Computed values

(001) NbBa$_2$Li$_3$N$_4$ surface (C2/c), slab thickness = 19.1 Å
functional: HISS+SOC
calculated band gap: 2.69 eV

Ag$_3$Na$_2$CsP$_2$ (C2/m)
functional: r²SCAN
remark: doubtful: the cell may not be fully relaxed
lattice constant a: 9.981 Å
lattice constant b: 5.822 Å